Simulation summary

Compound	Space group	Functional	Result
LaRu2Ge2	I4/mmm	DFT (r2SCAN)	centroid of the La-projected phonon DOS 95 1/cm; centroid of the Ru-projected phonon DOS 178 1/cm; centroid of the Ge-projected phonon DOS 201 1/cm
Ca6InO8	Fm-3m	DFT (r2SCAN)	vibrational Helmholtz energy A_vib at 50 K 53 meV atom⁻¹; vibrational Helmholtz energy A_vib at 100 K 52 meV atom⁻¹; vibrational Helmholtz energy A_vib at 200 K 43 meV atom⁻¹; vibrational Helmholtz energy A_vib at 298 K 26 meV atom⁻¹; vibrational Helmholtz energy A_vib at 600 K -67 meV atom⁻¹; vibrational Helmholtz energy A_vib at 1000 K -247 meV atom⁻¹
thulium silver telluride TmAgTe2	P-3m1	r²SCAN+rVV10	Ag RMS displacement per axis at 0 K 0.055 Å; Tm RMS displacement per axis at 0 K 0.036 Å; Te RMS displacement per axis at 0 K 0.038 Å
palladium indium sulfide Pd5InS	P4/mmm	DFT (r2SCAN)	plasma energy ħω_p 3.2 eV; square root of the mean-square Fermi velocity 0.36 ×10⁶ m/s; Allen–Dynes logarithmically averaged phonon energy 15 meV; λ-weighted rms phonon frequency √⟨ω²⟩ 20 meV; product λ⟨ω²⟩ of electron-phonon coupling strength and mean-square phonon energy 140 meV²; λ-weighted median phonon energy 15 meV